{"compound": "D03 Ta₃W(110) surface", "system": "6.9 Å film", "method": "DFT (PBEsol)", "work function [eV]": 4.87}
{"compound": "calcium platinum phosphide CaPtP", "space_group": "P2₁3", "system": "neutral oxygen in an interstitial position (Oᵢ), 24-atom cell, from the pure elements", "method": "DFT (r2SCAN)", "formation energy [eV]": -2.92}
{"compound": "triclinic CuWO₄", "space_group": "P1̄", "system": "niobium substituting for tungsten (Nb_W), 1 in 4", "method": "r2SCAN+rVV10", "remark": "not the ground state; doubtful: it includes the strain energy of another functional's geometry", "substitution energy [eV]": -0.28}
{"compound": "tantalum niobium carbide TaNb₅C₃", "space_group": "R3", "method": "HISS", "density of states within about 0.4 eV of the Fermi level [states/eV per atom]": 0.242}
{"compound": "PdNiGe", "space_group": "P4/nmm", "system": "Bi substituting for Pd, 1 in 8", "method": "DFT-LDA", "remark": "doubtful: it includes the strain energy of another functional's geometry", "substitution energy [eV]": 3.84}
{"compound": "B2 PdIn", "system": "gallium substituting for palladium (Ga_Pd), 1 in 16", "method": "DFT (PBEsol)", "remark": "doubtful", "substitution energy [eV]": 1.74}
{"compound": "La-Ni-Zn compound La₂Ni₂Zn", "space_group": "C2/m", "method": "MACE-MPA-0 (machine-learned potential)", "bulk modulus [GPa]": 64}
{"compound": "potassium tantalum oxide KTaO₃", "space_group": "Cmmm", "experimental value": "KTaO3 (Pm-3m): band gap = 3.5 eV (n-type)", "method": "DD-RSH-CAM", "calculated widest gap near the Fermi level [eV]": 4.899, "calculated gap between filled and empty levels [eV]": 4.899}
{"compound": "Hf6ZrN7", "space_group": "C2/m", "system": "neutral H interstitial, 42-atom cell", "method": "DFT (r2SCAN)", "largest shift of a host atom [Å]": 0.162}
{"compound": "Ti-Ni-Al compound TiNiAl₅", "space_group": "Cm", "method": "EAM (force field)", "volume [Å³/atom]": 16.1}
{"compound": "Y-Co-In-Ga compound Y₄Co₄InGa", "space_group": "P4/m", "method": "DFT-LDA", "remark": "doubtful: it includes the strain energy of another functional's geometry", "energy of mixing from Y2Co2In and Y2Co2Ga in the P4/mbm structure [meV/atom]": -0.781}
{"compound": "Li3SrNb4O12", "space_group": "Im-3", "system": "P substituting for O, 1 in 24", "method": "vdW-DF-cx", "density of states within about 0.4 eV of the Fermi level [states/eV per atom]": 0.101}